ordered Ga0.25Al0.75N (P3m1, no. 156), uniaxial [0001] strain of -0.8%; LDA; lattice constant a 3.115 Å; lattice constant c 9.932 Å; density 4.113 g/cm³; mean distance to the nearest neighbour 1.886 Å; shortest distance from Al to its first shell of neighbours 1.882 Å; longest distance from Al to its first shell of neighbours 1.887 Å
NiCoFe2 (P4/mmm, no. 123), (001)-plane biaxial strain: -2.25%; GGA-PBE; lattice constant a 2.842 Å; lattice constant c 5.674 Å; density 8.307 g/cm³; mean distance to the nearest neighbour 2.455 Å; shortest distance from Co to its first shell of neighbours 2.450 Å; longest distance from Co to its first shell of neighbours 2.842 Å
BFO (R3c, no. 161); GGA-PBEsol (remark: not the ground state); lattice constant a 5.460 Å; lattice constant c 13.38 Å; density 9.021 g/cm³; mean distance to the nearest neighbour 2.030 Å; shortest distance from Bi to another atom 2.372 Å; vs observed: a = 5.574, c = 13.856 Å (rhombohedral perovskite, powder, calcined at 840 C, multiphase sample, XRD Rietveld), density = 8.38 g/cm³ (bulk)
Al2NP (P3m1, no. 156), (0001)-plane biaxial strain: +0.5%; GGA-PBEsol; lattice constant a 3.474 Å; lattice constant c 5.760 Å; density 2.729 g/cm³; mean distance to the nearest neighbour 2.028 Å; shortest distance from N to its first shell of neighbours 1.898 Å; longest distance from N to its first shell of neighbours 2.060 Å
Zr3CN2 (C2/m, no. 12); GGA-PBE; lattice constant a 17.01 Å; lattice constant b 3.277 Å; lattice constant c 5.675 Å; density 6.983 g/cm³; mean distance to the nearest neighbour 2.301 Å; β of the conventional cell 109.4 °
Na2PO8Cl (P3), +1.5% uniaxial strain along [0001]; GGA-PBEsol; lattice constant a 5.840 Å; lattice constant c 10.45 Å; density 1.293 g/cm³; mean distance to the nearest neighbour 1.616 Å; shortest distance from Cl to its first shell of neighbours 1.454 Å; longest distance from Cl to its first shell of neighbours 1.455 Å
Fe4ZnCaO8 (R3m, no. 160), uniaxial [1-100] strain of -1.5%; GGA-PBE; lattice constant a 5.894 Å; lattice constant c 15.52 Å; density 4.815 g/cm³
PbPdAg2O4 (I-4m2, no. 119), under 4.5 GPa pressure; GGA-PBEsol; lattice constant a 4.543 Å; lattice constant c 9.948 Å; density 9.597 g/cm³; mean distance to the nearest neighbour 2.184 Å; shortest distance from Pd to its first shell of neighbours 2.003 Å; longest distance from Pd to its first shell of neighbours 2.003 Å
Pt3V2SSe9 (P3m1, no. 156); PBE+D3(BJ); lattice constant a 3.649 Å; lattice constant c 25.77 Å; density 7.991 g/cm³; mean distance to the nearest neighbour 2.501 Å
WZrSnSe6 (P3m1, no. 156), under 2 GPa pressure; rev-vdW-DF2; lattice constant a 3.637 Å; lattice constant c 17.83 Å; density 7.053 g/cm³; mean distance to the nearest neighbour 2.639 Å; shortest distance from Zr to its first shell of neighbours 2.659 Å; longest distance from Zr to its first shell of neighbours 2.666 Å
AlGa2N3 (Cm, no. 8), (100)-plane biaxial strain: +3%; GGA-PBEsol; lattice constant a 11.43 Å; lattice constant b 3.253 Å; lattice constant c 7.718 Å; density 5.025 g/cm³; mean distance to the nearest neighbour 1.935 Å; shortest distance from Ga to its first shell of neighbours 1.955 Å
HfSiC2 (P3m1, no. 156), P3m1-ordered, unlike-pair fraction 25%; GGA-PBEsol; lattice constant a 3.292 Å; lattice constant c 11.05 Å; density 7.388 g/cm³; mean distance to the nearest neighbour 1.980 Å